Calculated properties

Task: estimate the B3LYP-D4/C-PCM with no outer waters result for aqueous [V(NO3)(H2O)5]²⁺ (capped trigonal prismatic, triplet, ligand bound by 2 O; ligand, in any protonation state: nitrate).
Answer: length of the vanadium–oxygen bond to the ligand 2.130 angstrom, length of the shortest V–OH₂ bond 2.054 angstrom and longest V–O(aqua) distance 2.092 angstrom